Calculated properties

zirconium iron silicide (Zr₂FeSi₂) [C2/m], -1.5% strain along [001], no Poisson relaxation by PET-OMat-S (machine-learned potential) → strain energy 3.062 meV/atom, σ_uniaxial (tensile > 0) -4.156 GPa
intermetallic Pt₅Al₆ [Immm] by r²SCAN → calculated band-gap energy 0.0 eV
intermetallic Ru₃AlCo₃ [R3m] by r²SCAN (remark: not the ground state) → net spin moment 1.2 μ_B/atom
intermetallic LaMnAl₆ [P4/mmm] by MACE-MPA-0 (machine-learned potential) → average volume per atom 19 A^3/atom
thorium zirconium titanium oxide (ThZrTiO₆) [Cm], uniaxial [100] strain of +0.8% by HSE → calculated min. direct gap 5.127 eV, strain energy 0.465 meV/atom, σ_uniaxial (tensile > 0) 1.368 GPa
Ag2InSn [P21/m] by GGA-PBEsol → average volume per atom 21 A^3/atom
URe2 [Cmcm], +1% biaxial strain in the (001) plane by HSE12s → calculated band-gap energy 0.0 eV
huntite-type YAl₃B₄O₁₂, P = 12 GPa by HSE → cell parameter a 9.163 Å, lattice parameter c 7.009 Å, mass density 3.959 g/cm3, mean NN distance 1.475 Å, shortest B nearest-neighbour distance 1.354 Å, maximum first-shell bond length around boron 1.366 Å [experimental value: YAl3B4O12 (huntite type, R32) at ambient pressure: a = 9.295, c = 7.243 Å (single crystal, X-ray diffraction), density = 3.72 g/cm³ (single crystal)]
Ti8Fe3Ag [P4/mmm] by r²SCAN → average volume per atom 15 A^3/atom
intermetallic VCu [Pm-3m], keeping the VRu lattice by HSE12 → elastic stiffness coefficient c44 82.69 GPa, Poisson's ratio (Hill) 0.374
HfTi2Ga4 [Immm] by r²SCAN → average volume per atom 16 A^3/atom
Cu₃POSe₃ [Cm] by r2SCANh → calculated min. direct gap 1.384 eV
GaAl₃BP₅ [R3m] by GGA-PBEsol → electron effective mass m* 0.22 m0
scandium germanide (ScGe₂) [Cmcm], +1.12% shear, axes [100] and [001] by GGA-PBEsol → electronic DOS in a window of about ±0.2 eV centered on the Fermi energy 0.381 states/eV per atom, strain energy 0.682 meV/atom, σ_shear 1.082 GPa
FePtZnCu [I-4m2] by MACE-MPA-0 (machine-learned potential) → formation energy from the elements -0.2 eV/atom
CS2 [P42/mnm], at 4 GPa by rVV10 → average volume per atom 20 A^3/atom
Ba₂AgLiTe₂F₂ [P-4m2] by r²SCAN → electron effective mass m* 0.33 m0
magnesium hafnium titanium nitride (Mg₂HfTiN₄) [P-1], ordered variant in P-1 by PET-OMAD-S (machine-learned potential) → formation energy from the elements -1.5 eV/atom
Hg₂Cd₃Se₄Te [Imm2], biaxially strained by -1% in the (100) plane by r²SCAN → strain energy 1.527 meV/atom, mean biaxial stress (tension positive) -0.724 GPa
GaAl₄N₂P₃ [R3m] by BEEF-vdW → formation energy from the elements -0.5 eV/atom
intermetallic Ni₂Cu₄Al₉ [P-3m1] by optB88-vdW (remark: doubtful: it includes the strain energy of another functional's geometry) → formation energy from the elements -0.4 eV/atom
Cd₄Zn₄Se₇Te [Pmm2], +3% shear, axes [001] and [100] by Stillinger-Weber (force field) → strain energy 2.350 meV/atom, σ_shear 0.976 GPa
barium potassium bismuth telluride (BaKBiTe₃) [P2₁/m] by GGA-PBEsol → formation energy from the elements -1.0 eV/atom
intermetallic Co₄Ga [I4/m] by r²SCAN (remark: doubtful; without LO-TO splitting) → highest Γ-point phonon frequency 265 cm^-1